Relaxed structures from a DFT study of Mn on Si's site at the 90° Shockley partial in Si (Fd-3m)

They can include metastable forms and reference structures, such as a clean host or a free molecule. Learned potentials proposed many of the starting structures, and made any amorphous part.

The defect in the dipole's cell (MnSi575, net moment 3 μB), relaxed in r2SCAN:
576
Lattice="18.8433 -18.9121 -0.0004 21.0148 18.9121 -0.0003 0 0 15.3992" pbc="T T T"
Si 23.083 -12.988 0.046
Si 18.671 -12.2 0.042
Si 25.255 -12.153 0.038
Si 11.93 -9.847 0.033
Si 14.169 -9.047 0
Si 9.706 -5.786 0.049
Si 30.718 5.8 0.043
Si 26.256 9.058 0
Si 21.787 9.851 -0.001
Si 28.495 9.859 0.033
Si 15.166 12.165 0.048
Si 21.754 12.212 0.047
Si 21.006 -16.149 0.107
Si 16.552 -15.349 0.098
Si 16.455 -12.989 0.051
Si 7.475 -6.654 0.054
Si 9.696 -3.37 0.07
Si 31.75 -2.888 0.141
Si 5.065 -2.746 0.114
Si 35.355 2.756 0.112
Si 8.647 2.901 0.131
Si 30.726 3.385 0.06
Si 4.339 3.571 0.105
Si 32.949 6.666 0.051
Si 17.337 13.002 0.057
Si 23.969 13 0.053
Si 17.215 15.352 0.127
Si 23.869 15.36 0.101
Si 19.398 16.16 0.122
Si 37.939 -0.392 0.201
Si 2.479 0.405 0.201
Si 4.737 -0.39 0.266
Si 35.682 0.4 0.266
Si 31.322 -0.604 0.513
Si 9.089 0.622 0.535
Si 29.032 -0.551 1.33
Si 11.36 0.63 1.423
Si 28.593 -2.798 1.621
Si 15.744 -0.395 1.686
Si 22.418 -0.386 1.74
Si 18.007 0.395 1.746
Si 24.681 0.404 1.673
Si 26.385 -5.901 1.84
Si 26.413 -3.565 1.756
Si 13.149 -3.472 1.822
Si 19.907 -3.54 1.821
Si 15.45 -2.741 1.815
Si 22.146 -2.735 1.806
Si 18.287 2.744 1.811
Si 24.974 2.75 1.808
Si 11.775 2.913 1.784
Si 20.523 3.55 1.819
Si 27.275 3.48 1.811
Si 13.99 3.599 1.801
Si 14.052 5.938 1.845
Si 15.294 -9.839 1.93
Si 21.952 -9.838 1.917
Si 28.519 -9.787 1.868
Si 17.526 -9.054 1.917
Si 24.148 -9.027 1.906
Si 17.561 -6.691 1.873
Si 24.179 -6.682 1.863
Si 30.711 -6.729 1.909
Si 13.085 -5.853 1.879
Si 19.795 -5.899 1.863
Si 20.632 5.909 1.864
Si 27.338 5.861 1.874
Si 16.259 6.703 1.866
Si 22.865 6.701 1.871
Si 9.686 6.807 1.863
Si 16.282 9.047 1.913
Si 22.899 9.064 1.918
Si 11.889 9.849 1.886
Si 25.13 9.849 1.929
Si 18.478 9.854 1.921
Si 17.694 -16.141 2.03
Si 19.891 -15.346 2.024
Si 13.087 -13.02 1.982
Si 19.787 -12.99 1.973
Si 15.315 -12.211 1.969
Si 21.985 -12.193 1.964
Si 10.814 -9.025 1.96
Si 10.828 -6.62 1.961
Si 32.912 -5.995 1.98
Si 6.318 -5.885 1.985
Si 6.244 -3.512 2.025
Si 8.465 -2.646 2.031
Si 31.949 2.649 2.028
Si 5.438 2.772 2.04
Si 34.172 3.517 2.021
Si 7.567 3.666 2.043
Si 7.508 5.999 1.969
Si 29.596 6.629 1.957
Si 29.61 9.034 1.959
Si 18.44 12.208 1.972
Si 25.106 12.22 1.971
Si 20.638 13.004 1.978
Si 20.529 15.36 2.029
Si 22.727 16.154 2.033
Si 32.782 -3.676 2.075
Si 34.929 -2.77 2.063
Si 1.407 -0.397 2.119
Si 39.013 0.411 2.118
Si 34.606 -0.417 2.211
Si 5.804 0.425 2.214
Si 8.085 -0.308 2.394
Si 32.327 0.305 2.381
Si 12.373 -0.303 3.417
Si 28.049 0.299 3.377
Mn 29.595 -3.631 3.583
Si 25.756 -0.398 3.574
Si 14.668 0.407 3.586
Si 16.553 -3.538 3.745
Si 23.222 -3.526 3.736
Si 18.816 -2.751 3.74
Si 25.452 -2.743 3.704
Si 12.024 -2.645 3.739
Si 19.084 -0.399 3.676
Si 21.34 0.409 3.671
Si 28.397 2.641 3.731
Si 14.997 2.751 3.716
Si 21.61 2.76 3.739
Si 17.22 3.539 3.739
Si 23.872 3.548 3.739
Si 10.773 3.761 3.735
Si 18.639 -9.84 3.847
Si 25.24 -9.803 3.836
Si 20.855 -9.046 3.836
Si 27.441 -9.016 3.793
Si 14.198 -6.667 3.808
Si 20.89 -6.687 3.792
Si 27.459 -6.68 3.777
Si 16.453 -5.901 3.793
Si 23.106 -5.883 3.781
Si 17.325 5.895 3.785
Si 23.971 5.911 3.79
Si 10.779 6.067 3.774
Si 12.996 6.748 3.772
Si 19.539 6.7 3.794
Si 26.226 6.676 3.803
Si 12.998 9.071 3.797
Si 19.572 9.058 3.84
Si 26.255 9.058 3.849
Si 15.2 9.833 3.845
Si 21.786 9.852 3.848
Si 16.552 -15.35 3.945
Si 16.454 -12.99 3.9
Si 23.089 -12.981 3.895
Si 18.67 -12.201 3.892
Si 25.263 -12.142 3.887
Si 11.929 -9.85 3.883
Si 14.168 -9.048 3.85
Si 7.475 -6.654 3.904
Si 29.686 -5.976 3.881
Si 9.705 -5.786 3.898
Si 9.695 -3.37 3.919
Si 30.722 3.376 3.914
Si 30.716 5.794 3.894
Si 32.947 6.662 3.901
Si 28.494 9.858 3.883
Si 15.17 12.165 3.901
Si 21.754 12.212 3.895
Si 17.341 12.999 3.904
Si 23.968 13 3.902
Si 23.868 15.36 3.948
Si 21.009 -16.146 3.956
Si 5.065 -2.746 3.963
Si 37.938 -0.393 4.048
Si 2.48 0.407 4.049
Si 35.355 2.753 3.958
Si 8.646 2.901 3.979
Si 4.343 3.576 3.954
Si 17.229 15.351 3.959
Si 19.407 16.161 3.957
Si 31.786 -2.949 4.09
Si 4.737 -0.39 4.115
Si 35.678 0.395 4.112
Si 31.332 -0.652 4.361
Si 9.089 0.622 4.384
Si 29.067 -0.703 5.199
Si 11.359 0.631 5.272
Si 15.744 -0.395 5.535
Si 24.678 0.403 5.522
Si 26.486 -3.608 5.623
Si 22.416 -0.385 5.59
Si 18.007 0.395 5.594
Si 11.775 2.913 5.633
Si 13.99 3.599 5.649
Si 28.523 -9.789 5.717
Si 17.561 -6.691 5.722
Si 24.163 -6.697 5.713
Si 13.085 -5.853 5.728
Si 19.794 -5.9 5.711
Si 26.369 -5.936 5.696
Si 13.148 -3.472 5.671
Si 19.905 -3.541 5.667
Si 28.741 -3.009 5.676
Si 15.449 -2.74 5.663
Si 22.143 -2.735 5.651
Si 18.286 2.744 5.66
Si 24.973 2.748 5.657
Si 27.274 3.478 5.658
Si 20.522 3.551 5.668
Si 14.052 5.939 5.692
Si 20.631 5.91 5.713
Si 27.338 5.86 5.722
Si 16.26 6.702 5.716
Si 22.864 6.701 5.72
Si 9.686 6.805 5.71
Si 11.912 9.795 5.734
Si 13.088 -13.023 5.832
Si 19.785 -12.993 5.822
Si 15.316 -12.212 5.819
Si 21.983 -12.197 5.814
Si 15.293 -9.84 5.779
Si 21.948 -9.844 5.766
Si 17.526 -9.055 5.767
Si 10.814 -9.025 5.809
Si 24.144 -9.038 5.757
Si 30.761 -6.803 5.764
Si 10.827 -6.62 5.811
Si 6.318 -5.885 5.834
Si 7.508 5.997 5.818
Si 29.595 6.627 5.806
Si 16.283 9.045 5.763
Si 29.609 9.033 5.808
Si 22.898 9.065 5.767
Si 25.129 9.849 5.778
Si 18.478 9.853 5.771
Si 18.443 12.207 5.822
Si 25.106 12.22 5.82
Si 20.639 13.004 5.827
Si 17.692 -16.142 5.878
Si 19.89 -15.348 5.872
Si 32.939 -6.004 5.851
Si 6.243 -3.512 5.874
Si 35.013 -2.759 5.912
Si 8.464 -2.647 5.881
Si 31.955 2.644 5.869
Si 5.438 2.772 5.89
Si 34.177 3.514 5.87
Si 7.567 3.665 5.892
Si 20.528 15.36 5.875
Si 22.726 16.155 5.879
Si 32.901 -3.678 5.963
Si 1.407 -0.397 5.966
Si 39.012 0.41 5.966
Si 34.615 -0.417 6.064
Si 5.804 0.425 6.063
Si 8.085 -0.309 6.243
Si 32.327 0.298 6.229
Si 28.054 0.273 7.215
Si 12.373 -0.302 7.267
Si 25.757 -0.406 7.416
Si 14.667 0.408 7.435
Si 25.451 -2.75 7.537
Si 19.082 -0.399 7.525
Si 21.338 0.41 7.521
Si 27.424 -9.051 7.647
Si 20.886 -6.689 7.642
Si 27.429 -6.732 7.627
Si 16.453 -5.901 7.642
Si 23.1 -5.886 7.631
Si 29.687 -3.775 7.643
Si 16.552 -3.538 7.594
Si 23.219 -3.532 7.572
Si 18.815 -2.75 7.587
Si 12.023 -2.645 7.588
Si 28.402 2.63 7.561
Si 14.996 2.751 7.566
Si 21.608 2.761 7.588
Si 17.22 3.539 7.589
Si 23.87 3.549 7.588
Si 10.772 3.76 7.584
Si 17.324 5.895 7.635
Si 23.97 5.912 7.639
Si 10.779 6.066 7.624
Si 13.001 6.733 7.629
Si 19.538 6.7 7.643
Si 26.225 6.678 7.649
Si 16.455 -12.989 7.75
Si 23.082 -12.99 7.746
Si 18.671 -12.201 7.741
Si 25.255 -12.157 7.738
Si 11.929 -9.851 7.732
Si 18.639 -9.841 7.697
Si 25.226 -9.824 7.687
Si 14.168 -9.049 7.7
Si 20.854 -9.047 7.685
Si 14.198 -6.667 7.657
Si 29.654 -6.076 7.665
Si 9.705 -5.786 7.748
Si 30.717 5.79 7.741
Si 13.01 9.051 7.659
Si 19.571 9.058 7.69
Si 26.254 9.059 7.697
Si 15.207 9.823 7.701
Si 21.786 9.853 7.698
Si 28.494 9.859 7.732
Si 21.754 12.213 7.745
Si 21.005 -16.151 7.806
Si 16.554 -15.349 7.796
Si 7.474 -6.654 7.753
Si 9.694 -3.37 7.769
Si 5.064 -2.746 7.812
Si 35.358 2.757 7.81
Si 8.646 2.899 7.829
Si 30.727 3.369 7.758
Si 4.338 3.569 7.804
Si 32.948 6.661 7.75
Si 15.188 12.154 7.765
Si 17.354 12.999 7.761
Si 23.968 13.002 7.751
Si 17.259 15.351 7.826
Si 23.867 15.361 7.797
Si 19.43 16.163 7.817
Si 31.8 -2.891 7.873
Si 37.943 -0.393 7.899
Si 2.478 0.404 7.899
Si 4.737 -0.39 7.964
Si 35.684 0.401 7.964
Si 31.336 -0.611 8.233
Si 9.088 0.621 8.234
Si 29.06 -0.619 9.093
Si 11.359 0.63 9.122
Si 15.742 -0.393 9.385
Si 22.417 -0.386 9.436
Si 18.005 0.396 9.443
Si 24.681 0.402 9.367
Si 26.371 -5.925 9.543
Si 26.435 -3.588 9.486
Si 13.147 -3.472 9.52
Si 19.905 -3.54 9.512
Si 28.647 -2.894 9.489
Si 15.447 -2.739 9.511
Si 22.145 -2.735 9.493
Si 18.284 2.745 9.509
Si 24.975 2.748 9.502
Si 11.775 2.912 9.483
Si 27.277 3.474 9.497
Si 13.991 3.594 9.503
Si 20.52 3.552 9.517
Si 14.055 5.931 9.55
Si 15.295 -9.837 9.629
Si 21.947 -9.843 9.616
Si 28.522 -9.8 9.57
Si 17.527 -9.053 9.616
Si 24.143 -9.036 9.606
Si 30.748 -6.803 9.596
Si 17.56 -6.69 9.572
Si 24.165 -6.692 9.562
Si 13.085 -5.853 9.578
Si 19.793 -5.899 9.561
Si 20.629 5.911 9.563
Si 27.339 5.859 9.564
Si 16.262 6.698 9.569
Si 22.862 6.703 9.569
Si 9.686 6.797 9.563
Si 16.287 9.04 9.62
Si 22.897 9.066 9.617
Si 11.909 9.796 9.581
Si 18.481 9.852 9.624
Si 25.128 9.854 9.625
Si 17.693 -16.141 9.729
Si 19.891 -15.348 9.723
Si 13.091 -13.016 9.682
Si 19.785 -12.992 9.673
Si 15.318 -12.208 9.669
Si 21.983 -12.197 9.664
Si 10.814 -9.025 9.658
Si 10.827 -6.62 9.66
Si 32.924 -5.988 9.686
Si 6.317 -5.884 9.684
Si 6.241 -3.512 9.725
Si 8.463 -2.647 9.731
Si 31.959 2.659 9.724
Si 5.436 2.769 9.74
Si 34.18 3.524 9.721
Si 7.566 3.661 9.742
Si 7.507 5.992 9.669
Si 29.596 6.626 9.654
Si 29.61 9.033 9.656
Si 18.448 12.206 9.678
Si 25.104 12.223 9.669
Si 20.644 13.003 9.68
Si 20.54 15.359 9.734
Si 22.734 16.154 9.734
Si 32.877 -3.656 9.778
Si 35 -2.758 9.756
Si 1.409 -0.399 9.818
Si 39.015 0.411 9.817
Si 34.621 -0.412 9.915
Si 5.803 0.423 9.914
Si 8.084 -0.309 10.094
Si 32.341 0.323 10.088
Si 12.373 -0.302 11.117
Si 28.044 0.324 11.083
Si 25.752 -0.393 11.271
Si 14.668 0.407 11.288
Si 29.658 -3.747 11.412
Si 16.55 -3.537 11.44
Si 23.199 -3.527 11.427
Si 18.811 -2.75 11.432
Si 25.42 -2.736 11.398
Si 12.025 -2.645 11.439
Si 19.082 -0.399 11.373
Si 21.337 0.411 11.367
Si 28.396 2.663 11.42
Si 14.997 2.751 11.421
Si 21.609 2.761 11.435
Si 17.22 3.537 11.441
Si 23.87 3.551 11.433
Si 10.772 3.759 11.435
Si 18.638 -9.84 11.547
Si 25.226 -9.823 11.537
Si 14.169 -9.047 11.55
Si 20.853 -9.047 11.536
Si 27.423 -9.048 11.494
Si 14.198 -6.666 11.507
Si 20.885 -6.688 11.491
Si 27.426 -6.728 11.474
Si 29.645 -6.051 11.494
Si 16.453 -5.9 11.492
Si 23.099 -5.884 11.48
Si 17.325 5.892 11.488
Si 23.97 5.914 11.486
Si 10.78 6.063 11.476
Si 13 6.737 11.48
Si 19.539 6.699 11.495
Si 26.223 6.685 11.49
Si 13.005 9.055 11.508
Si 19.572 9.057 11.543
Si 26.254 9.064 11.542
Si 15.201 9.832 11.547
Si 16.554 -15.348 11.646
Si 16.456 -12.988 11.6
Si 23.082 -12.99 11.596
Si 18.671 -12.2 11.591
Si 25.255 -12.157 11.587
Si 11.93 -9.848 11.583
Si 7.475 -6.654 11.603
Si 9.706 -5.786 11.597
Si 9.695 -3.369 11.619
Si 30.728 3.382 11.611
Si 30.718 5.798 11.593
Si 32.949 6.665 11.601
Si 21.787 9.852 11.55
Si 28.494 9.859 11.58
Si 15.173 12.165 11.605
Si 21.755 12.212 11.599
Si 17.344 13.001 11.607
Si 23.969 13 11.604
Si 21.005 -16.151 11.657
Si 31.779 -2.887 11.698
Si 5.064 -2.747 11.665
Si 37.945 -0.392 11.749
Si 35.358 2.759 11.66
Si 8.646 2.898 11.68
Si 4.338 3.569 11.655
Si 17.248 15.353 11.671
Si 23.867 15.36 11.654
Si 19.422 16.162 11.666
Si 4.736 -0.391 11.816
Si 2.478 0.404 11.75
Si 35.689 0.403 11.814
Si 31.335 -0.604 12.075
Si 9.088 0.62 12.085
Si 29.058 -0.603 12.935
Si 11.359 0.63 12.973
Si 15.745 -0.395 13.236
Si 24.671 0.413 13.218
Si 26.427 -3.579 13.33
Si 28.639 -2.886 13.274
Si 22.122 -2.73 13.342
Si 22.41 -0.382 13.285
Si 18.008 0.394 13.295
Si 11.775 2.912 13.335
Si 27.265 3.511 13.343
Si 28.52 -9.794 13.418
Si 30.735 -6.781 13.436
Si 17.561 -6.69 13.422
Si 24.165 -6.69 13.411
Si 13.086 -5.852 13.428
Si 19.794 -5.899 13.412
Si 26.37 -5.918 13.39
Si 13.15 -3.472 13.371
Si 19.892 -3.539 13.362
Si 15.452 -2.741 13.363
Si 18.287 2.743 13.361
Si 24.971 2.758 13.352
Si 20.524 3.549 13.368
Si 13.989 3.6 13.355
Si 14.051 5.94 13.403
Si 20.632 5.908 13.413
Si 27.333 5.883 13.411
Si 16.259 6.701 13.418
Si 22.865 6.7 13.42
Si 9.685 6.802 13.412
Si 11.903 9.815 13.426
Si 13.091 -13.016 13.532
Si 19.785 -12.992 13.523
Si 15.318 -12.208 13.519
Si 21.983 -12.196 13.514
Si 15.295 -9.837 13.48
Si 21.947 -9.842 13.466
Si 17.527 -9.053 13.467
Si 10.815 -9.023 13.508
Si 24.143 -9.034 13.455
Si 10.828 -6.618 13.51
Si 32.915 -5.98 13.531
Si 6.319 -5.885 13.535
Si 7.507 5.995 13.519
Si 29.596 6.633 13.504
Si 16.282 9.044 13.466
Si 29.61 9.037 13.507
Si 22.899 9.063 13.468
Si 25.131 9.847 13.478
Si 18.477 9.854 13.474
Si 18.44 12.208 13.525
Si 25.107 12.219 13.521
Si 20.637 13.004 13.53
Si 17.692 -16.141 13.581
Si 19.89 -15.348 13.574
Si 32.854 -3.649 13.614
Si 6.244 -3.512 13.575
Si 34.983 -2.759 13.6
Si 8.465 -2.647 13.582
Si 31.959 2.659 13.574
Si 5.437 2.771 13.59
Si 34.179 3.524 13.571
Si 7.566 3.663 13.592
Si 20.525 15.359 13.588
Si 22.724 16.153 13.588
Si 1.407 -0.398 13.67
Si 39.013 0.41 13.669
Si 34.621 -0.411 13.761
Si 5.803 0.423 13.764
Si 8.084 -0.309 13.944
Si 32.342 0.321 13.935
Si 28.031 0.38 14.896
Si 12.374 -0.303 14.967
Si 25.752 -0.383 15.113
Si 14.669 0.406 15.136
Si 29.625 -3.722 15.208
Si 25.398 -2.727 15.233
Si 19.084 -0.4 15.226
Si 21.339 0.409 15.222
Si 27.422 -9.041 15.343
Si 20.889 -6.687 15.342
Si 27.426 -6.721 15.321
Si 29.637 -6.024 15.342
Si 16.454 -5.901 15.343
Si 23.103 -5.88 15.331
Si 16.554 -3.538 15.296
Si 23.185 -3.523 15.267
Si 18.817 -2.751 15.29
Si 12.025 -2.645 15.289
Si 14.998 2.75 15.268
Si 28.39 2.699 15.253
Si 21.61 2.76 15.289
Si 17.221 3.538 15.289
Si 23.872 3.549 15.289
Si 10.773 3.762 15.286
Si 17.325 5.895 15.336
Si 23.971 5.911 15.34
Si 10.778 6.068 15.326
Si 19.54 6.699 15.344
Si 12.993 6.756 15.333
Si 18.64 -9.84 15.397
Si 25.227 -9.819 15.386
Si 20.855 -9.046 15.386
Si 14.199 -6.666 15.357
Si 26.226 6.678 15.352
Si 12.993 9.081 15.362
Si 19.572 9.057 15.391
Si 15.197 9.834 15.394
